When Cu$_{2}$CaSb$_{2}$ [P$\bar{3}$m1] is calculated with r2SCAN, the resistivity times mean free path, ρλ (along c) is 20.16 10⁻¹⁶ Ω m². When δ-Al3Ni2 [P-3m1] (at 2 GPa) is calculated with r2SCAN, the resistivity times mean free path, ρλ (along c) is 21.01 10⁻¹⁶ Ω m².